Calculations on aqueous [WO(C6H6O7)(OH)2] (distorted octahedral, singlet, ligand bound by 1 alcohol O and 2 carboxyl O, protonated at carboxyl O ×2; ligand, in any protonation state: citrate) with ωB97M-V/SMD//B3LYP-D4 with no outer waters yield a Wiberg bond order from W to the ligand's alcohol O of 0.79, a WBI_min(W–O_carboxyl) of 0.17, a maximum bond order (Wiberg) between W and a coordinated carboxyl O of 0.51, a Wiberg bond index between tungsten and the oxo oxygen of 1.81, a lowest W–OH Wiberg bond index of 0.91 and a W–OH Wiberg bond order (highest value) of 0.92.